compound  symmetry  case  theory  remark  surface energy σ [J/m2]
tricalcium aluminate  R-3m  (21-31) surface plane  r2SCAN meta-GGA  perhaps lowered by a distortion  1.19